First-principles data

formula  space group  theory  result
PtPd2La2  Immm, No. 71  DFT (r2SCAN)  electric field gradient (EFG) Vzz at platinum nuclei -33.9 ×10²¹ V/m²; EFG asymmetry parameter η at the Pt site 0.90
Au3Pt2La4  P-3m1, No. 164  DFT (r2SCAN)  electric field gradient (EFG) Vzz at platinum nuclei -12.1 ×10²¹ V/m²; EFG asymmetry parameter η at the Pt site 0.00
Al4Pt2Hf3  C2/m, No. 12  DFT (r2SCAN)  electric field gradient (EFG) Vzz at platinum nuclei -6.32 ×10²¹ V/m²; EFG asymmetry parameter η at the Pt site 0.82
Pt2MgLa2  P4/mbm, No. 127  DFT (r2SCAN)  electric field gradient (EFG) Vzz at platinum nuclei 18.3 ×10²¹ V/m²; EFG asymmetry parameter η at the Pt site 0.93
CsAuI2Br2  P21/c  r2SCAN+rVV10  electric field gradient (EFG) Vzz at gold nuclei 7.75 ×10²¹ V/m²; EFG asymmetry parameter η at the Au site 0.30
AuNi3Zr8  C222, No. 21  DFT (r2SCAN)  electric field gradient (EFG) Vzz at gold nuclei 6.21 ×10²¹ V/m²; EFG asymmetry parameter η at the Au site 0.29; magnitude of CQ(Au) 82.2 MHz; highest NQR transition frequency for Au 41.7 MHz
RbLaHgSe3  Cmcm  r2SCAN+rVV10  electric field gradient (EFG) Vzz at mercury nuclei -19.8 ×10²¹ V/m²; EFG asymmetry parameter η at the Hg site 0.26; magnitude of CQ(Hg) 185 MHz; highest NQR transition frequency for Hg 93.7 MHz
PdAu2Sn2  C2/c  DFT (r2SCAN)  electric field gradient (EFG) Vzz at gold nuclei 10.1 ×10²¹ V/m²; EFG asymmetry parameter η at the Au site 0.36
PdIrLa3  P-1, No. 2  DFT (r2SCAN)  electric field gradient (EFG) Vzz at iridium nuclei -39.2 ×10²¹ V/m²; EFG asymmetry parameter η at the Ir site 0.55; magnitude of CQ(Ir) 772 MHz; highest NQR transition frequency for Ir 405 MHz
La2Mg4RhIr  Amm2  DFT (r2SCAN)  electric field gradient (EFG) Vzz at iridium nuclei 27.4 ×10²¹ V/m²; EFG asymmetry parameter η at the Ir site 0.85; magnitude of CQ(Ir) 540 MHz; highest NQR transition frequency for Ir 301 MHz
SnPt2U2  P4_2/mnm, No. 136  DFT (r2SCAN)  electric field gradient (EFG) Vzz at platinum nuclei 28.9 ×10²¹ V/m²; EFG asymmetry parameter η at the Pt site 0.00
Al5PtIrLa  Imm2, No. 44  DFT (r2SCAN)  electric field gradient (EFG) Vzz at iridium nuclei -0.96 ×10²¹ V/m²; EFG asymmetry parameter η at the Ir site 0.68